Task: estimate the r²SCAN result for the (11-20) surface of AlBN2 [P3m1, no. 156] (7.1 Å thick) (remark: doubtful: it includes the strain energy of another functional's geometry).
Answer: E_surf 1.21 J/m^2

Task: estimate the PBE+D3(BJ) result for the (001) surface of ferruccite (NaBF4) [Cmcm] (10.4 Å film) (remark: doubtful: it includes the strain energy of another functional's geometry).
Answer: E_surf 0.22 J/m^2

Q: What does optB88-vdW give for the (11-20) surface of SnGeSe2 [R3m] (4.1 Å film) (remark: doubtful: it includes the strain energy of another functional's geometry)?
A: The E_surf is 0.34 J/m^2.

Q: What does PET-OMat-S (machine-learned potential) give for the (1 0 0) surface of AsGaNi2 [Pmn21, no. 31] (10.4 Å thick)?
A: The E_surf is 1.21 J/m^2.

Q: What does LAK give for the (0 1 0) surface of monoclinic HfO2 (10.3 Å thick) (remark: doubtful: it includes the strain energy of another functional's geometry)?
A: The E_surf is 2.95 J/m^2.

Task: estimate the GGA-PBEsol result for the (1 1 0) surface of Au [Fm-3m, no. 225] (10.1 Å thick).
Answer: E_surf 1.25 J/m^2
When Au (Fm-3m) is measured, the mean surface energy is 1.41 J/m² (at melting point, in vacuum, zero creep).

Task: estimate the GGA-PBE result for the (1 1 0) surface of L10 NiZn [P4/mmm, no. 123] (11.5 Å thick).
Answer: E_surf 1.59 J/m^2

Task: estimate the GGA-PBEsol result for the (11-20) surface of NiAs-type CrTe (10.1 Å thick).
Answer: E_surf 0.68 J/m^2

Task: estimate the MACE-MPA-0 (machine-learned potential) result for the (1 1 0) surface of NaCl-type LaSe (8.5 Å thick).
Answer: E_surf 0.83 J/m^2

Task: estimate the LDA result for the (0 1 0) surface of PPdTe [Cm, no. 8] (7.3 Å thick).
Answer: E_surf 0.83 J/m^2

Task: estimate the MACE-MPA-0 (machine-learned potential) result for the (11-20) surface of Se3SiZn [R3c, no. 161] (12.9 Å thick) (remark: doubtful: the cells may differ in a second way, such as a distortion that only some of them made, so their differences needn't come from the stated change).
Answer: E_surf -0.76 J/m^2

Task: estimate the r²SCAN result for the (10-10) surface of AuPt [R-3m, no. 166] (4.1 Å thick) (remark: doubtful: it includes the strain energy of another functional's geometry).
Answer: E_surf 1.43 J/m^2

Q: What does PET-OMAD-S (machine-learned potential) give for the (10-10) surface of w-AlN (8.1 Å thick)?
A: The E_surf is 2.23 J/m^2.

Task: estimate the PW91 result for the (100) surface of La2NiS4 [I4/mmm] (7.0 Å film) (remark: doubtful: it includes the strain energy of another functional's geometry).
Answer: E_surf 0.55 J/m^2

Q: What does SevenNet-0 (machine-learned potential) give for the (10-10) surface of L11 NiCu [R-3m] (5.6 Å film)?
A: The E_surf is 1.64 J/m^2.

Q: What does RPBE give for the (1 0 0) surface of BaBiSr [Imm2, no. 44] (10.3 Å thick) (remark: doubtful: it includes the strain energy of another functional's geometry)?
A: The E_surf is 0.25 J/m^2.

Q: What does GGA-PBEsol give for the (0 1 0) surface of Bi2Se3 [Pnma, no. 62] (4.1 Å thick)?
A: The E_surf is 0.27 J/m^2.

Q: What does GGA-PBEsol give for the (11-20) surface of BeP2Si [R3m, no. 160] (9.0 Å thick)?
A: The E_surf is 1.07 J/m^2.

Q: What does PBE+D4 give for the (11-20) surface of Ag2F [P-3m1, no. 164] (5.8 Å thick)?
A: The E_surf is 0.96 J/m^2.

Q: What does PET-OMAD-S (machine-learned potential) give for the (11-20) surface of IrMo [P-6m2, no. 187] (5.5 Å thick)?
A: The E_surf is 3.13 J/m^2.

Q: What does r²SCAN give for the (1 1 0) surface of zinc blende BiTl (4.8 Å thick)?
A: The E_surf is 0.20 J/m^2.

Task: estimate the PET-OMat-S (machine-learned potential) result for the (1 0 0) surface of C54 Si2Ti (4.8 Å thick).
Answer: E_surf 1.93 J/m^2

Q: What does LDA give for the (1 0 0) surface of ordered Mg0.6Zn0.4O [C2/m, no. 12] (17.1 Å thick)?
A: The E_surf is 2.89 J/m^2.

Task: estimate the r²SCAN result for the (1 0 0) surface of GaSb [I-4m2, no. 119] (8.3 Å thick) (remark: doubtful: it includes the strain energy of another functional's geometry).
Answer: E_surf 0.42 J/m^2